Compound & System & Method & Remark & Lowest-energy charge state over the entire In$_{0.5}$Ga$_{0.5}$As bandgap [e] \\
\hline
Ga on Al's site near the interface of Al2O3 on cation-terminated In0.5Ga0.5As(001) & 1.6 Å into the amorphous Al2O3 from interface 2, the lower cation-terminated (001) face of In0.5Ga0.5As against Al2O3, at a site bonded to 4 O & HISS & one site in one model; shallow levels aren't counted; includes a wider rearrangement of the stack & 0.00 \\